Calculations on the tin–titanium complex (Sn_Hf–Ti_Hf) in monoclinic HfO2 (charge +1, spin 1/2, about C1 symmetry, nucleus: Ti with 7 O at 1.89 to 2.24 Å, part of the defect, 2.06 Å from the atom with the most spin) with DFT-HSE06 (remark: transition-metal guests' couplings missed their lab check; the orbital term is left out, and may be large) yield a ⁴⁷Ti anisotropic hyperfine coupling b (A∥ = a + 2b) of -0.27 MHz.
With HSE06-D3(BJ)//r2SCAN+rVV10, we obtain for the reaction O-Al(iBu)2* → O-AlH(iBu)* + Me2C=CH2 (β-hydride elimination; following O-H* + Al(iBu)3 → O-Al(iBu)2* + isobutane; the grafted Al is bonded to one O and one OH of the surface) on (101) face of α-cristobalite (SiO2) bearing 4.9 single silanols (≡Si–OH) per square nanometre (1.63 nm² cell) (remark: not checked against measurements) a reaction energy to the separated products of 2.05 eV, an energy of reaction to the separated products at the best site found of 1.29 eV, a ΔEr to the adsorbed state, before desorption of 1.22 eV and an E_des of the gas-phase product of 0.83 eV.